Al$_3$AsSb$_2$ in P3m1, No. 156; PBEsol; transverse elastic wave velocity in the polycrystal 2.781 km/s; Debye temperature (elastic) 307.1 K
AuSbO2 in P21/m; PBEsol; transverse elastic wave velocity in the polycrystal 1.294 km/s; Debye temperature (elastic) 172.7 K
AgNi$_7$ in P4/mmm, No. 123; PBEsol; transverse elastic wave velocity in the polycrystal 3.004 km/s; Debye temperature (elastic) 447.4 K
Gd$_3$HfO in P-4m2, No. 115; PBEsol; transverse elastic wave velocity in the polycrystal 2.078 km/s; Debye temperature (elastic) 246.2 K
Lu$_3$C in Immm, No. 71; HISS; transverse elastic wave velocity in the polycrystal 2.218 km/s; Debye temperature (elastic) 254.9 K
Mg4PAsI2 in P2/m; HSE06; transverse elastic wave velocity in the polycrystal 2.396 km/s; Debye temperature (elastic) 274.8 K
MgCd$_4$SeTe$_4$ in Imm2, No. 44; PBEsol; transverse elastic wave velocity in the polycrystal 1.603 km/s; Debye temperature (elastic) 168.1 K
Ca$_2$Co$_2$AgAuGe$_4$ in C222, No. 21; PET-OMat-S (machine-learned potential) (remark: not the ground state); transverse elastic wave velocity in the polycrystal 2.073 km/s; Debye temperature (elastic) 260.1 K
La$_2$OS$_2$ in Ibam, No. 72; PBEsol; transverse elastic wave velocity in the polycrystal 2.415 km/s; Debye temperature (elastic) 289.1 K
Ba$_4$Sc$_4$AsP$_3$ in I4mm, No. 107; MACE-MPA-0 (machine-learned potential); transverse elastic wave velocity in the polycrystal 1.528 km/s; Debye temperature (elastic) 160.7 K
Mn2FeAl3 in P4/mmm; r2SCAN (remark: doubtful: it relaxed to a cell whose proportions differ from the given one's by over 8%); transverse elastic wave velocity in the polycrystal 3.506 km/s; Debye temperature (elastic) 488.0 K
CaZn$_2$Al$_2$Se$_6$ in P1, No. 1; PBEsol; transverse elastic wave velocity in the polycrystal 1.950 km/s; Debye temperature (elastic) 220.3 K
IrPtAg$_2$Cu$_6$ in Pm, No. 6; PBEsol; transverse elastic wave velocity in the polycrystal 2.347 km/s; Debye temperature (elastic) 331.6 K
Ba$_3$SrCa$_2$F$_6$ in C2/m, No. 12; PBEsol; transverse elastic wave velocity in the polycrystal 2.162 km/s; Debye temperature (elastic) 242.6 K
ReCoB$_2$ in Amm2, No. 38; PBEsol; transverse elastic wave velocity in the polycrystal 3.349 km/s; Debye temperature (elastic) 540.0 K
Co$_5$Al$_4$Ge in P4/mmm, No. 123; PBEsol; transverse elastic wave velocity in the polycrystal 3.741 km/s; Debye temperature (elastic) 552.4 K
Ca$_2$PtP in Amm2, No. 38; HSE06; transverse elastic wave velocity in the polycrystal 2.378 km/s; Debye temperature (elastic) 276.7 K
CdAl2GeSbAs3 in Cm; PBEsol; transverse elastic wave velocity in the polycrystal 2.550 km/s; Debye temperature (elastic) 288.6 K
Ti$_2$VMo$_9$ in Immm, No. 71; PET-MAD-S 1.6 (machine-learned potential); transverse elastic wave velocity in the polycrystal 2.887 km/s; Debye temperature (elastic) 385.9 K
Al$_7$As$_2$Sb$_5$ in R3m, No. 160; PBEsol; transverse elastic wave velocity in the polycrystal 2.743 km/s; Debye temperature (elastic) 301.8 K
Ca2Sn3As in Cm; SevenNet-l3i5 (machine-learned potential); transverse elastic wave velocity in the polycrystal 1.421 km/s; Debye temperature (elastic) 158.1 K
Cd3AlGa2Sb3Te3 in Cm; PET-MAD-S 1.6 (machine-learned potential); transverse elastic wave velocity in the polycrystal 1.945 km/s; Debye temperature (elastic) 203.4 K
Pb3WO6 in C2/m; PBEsol; transverse elastic wave velocity in the polycrystal 1.504 km/s; Debye temperature (elastic) 204.0 K
Sr$_2$LaNbO$_6$ in C2/m, No. 12; PBEsol; transverse elastic wave velocity in the polycrystal 2.880 km/s; Debye temperature (elastic) 391.3 K
Ag$_2$PtF$_6$ in R-3, No. 148; PBEsol (remark: doubtful: two programs disagree under PBEsol); transverse elastic wave velocity in the polycrystal 0.932 km/s; Debye temperature (elastic) 128.6 K
CaMgTl2BrCl5 in P1; r2SCAN; transverse elastic wave velocity in the polycrystal 1.735 km/s; Debye temperature (elastic) 191.5 K
Te$_3$SeO$_{12}$ in P2, No. 3; MACE-MPA-0 (machine-learned potential); transverse elastic wave velocity in the polycrystal 2.694 km/s; Debye temperature (elastic) 379.3 K
Pt2Ni2AgIrAl6 in I4mm, #107; PBEsol; transverse elastic wave velocity in the polycrystal 2.391 km/s; Debye temperature (elastic) 336.3 K
α-TiAu; PBEsol; transverse elastic wave velocity in the polycrystal 2.406 km/s; Debye temperature (elastic) 315.2 K
CaMgPtGaO6 in R3; PBEsol; transverse elastic wave velocity in the polycrystal 3.145 km/s; Debye temperature (elastic) 474.2 K
Li$_3$TaSe$_2$Te$_2$ in Cmm2, No. 35; HISS; transverse elastic wave velocity in the polycrystal 1.188 km/s; Debye temperature (elastic) 121.4 K
In$_4$P$_3$Sb in Pmm2, No. 25; HSE06; transverse elastic wave velocity in the polycrystal 2.514 km/s; Debye temperature (elastic) 275.3 K